## Al$_2$Cd$_3$La (space group #191)
r2SCAN+SOC results
volume: 22.6 Å^3/atom

## CHf$_4$In$_2$O (space group #164)
r2SCAN+SOC results
volume: 17.1 Å^3/atom

## HfZrCSe (space group P63mc)
rev-vdW-DF2 results
mean density of states in a window of roughly ±0.2 eV centred on E$_F$: 0.189 states/eV per atom

## Ta2MoCN2 (space group #40)
SevenNet-l3i5 (machine-learned potential) results
heat of formation: -0.59 eV atom⁻¹

## AuPd$_3$ (space group #139)
r2SCAN+D3(BJ) results
volume: 15.3 Å^3/atom

## RhTi$_3$ (space group #63)
PET-OMAD-S (machine-learned potential) results
compression modulus: 140 GPa

## Ga$_4$InP$_2$Sb$_3$ (space group #160)
PET-MAD-S 1.6 (machine-learned potential) results
remark: without LO-TO splitting
maximum zone-center phonon frequency (no LO-TO splitting): 356 1/cm

## InPd$_5$ (space group #187), cell parameters taken from Ag$_5$In
PBEsol results
ρ$_{0λ}$ along c: 15.55 10⁻¹⁶ Ω m²